Computed values

HSE06 ΔSCF on r²SCAN geometries run on monoclinic HfO2 [P21/c], N on O's site next to interstitial Li, charge 0, on the O site with 4 Hf at 2.14 to 2.25 Å, atom: Li with 4 O at 1.82 to 2.15 Å, 1 N at 2.09 Å and 3 Hf at 2.40 to 2.81 Å, part of the defect (remark: such values missed their lab check, which had only other elements) finished: Li 1s binding energy minus that of lithium substituting for hafnium in charge state -3 = 0.52 eV
HSE06 ΔSCF on r²SCAN geometries run on wurtzite ZnO [P63mc], Li on Zn's site next to interstitial Li, charge 0, atom: Li with 4 O at 1.82 to 2.04 Å, 1 Li at 2.07 Å and 3 Zn at 2.45 to 2.54 Å, part of the defect (remark: such values missed their lab check, which had only other elements) finished: Li 1s binding energy minus that of lithium substituting for zinc in charge state -1 = 1.16 eV
HSE06 ΔSCF on r²SCAN geometries run on MgO [Fm-3m], Ti–Li defect pair (Ti_Mg–Li_Mg), charge +1, atom: Li with 6 O at 2.06 to 2.25 Å, part of the defect (remark: such values missed their lab check, which had only other elements) finished: Li 1s binding energy minus that of lithium substituting for magnesium in charge state -1 = 0.84 eV
PBEsol ΔSCF on r²SCAN geometries run on wurtzite AlN, Li–B defect pair (Li_Al–B_Al), charge -2, atom: Li with 4 N at 2.01 to 2.12 Å, part of the defect (remark: such values missed their lab check, which had only other elements) finished: Li 1s binding energy minus that of lithium substituting for aluminum in charge state -2 = 0.18 eV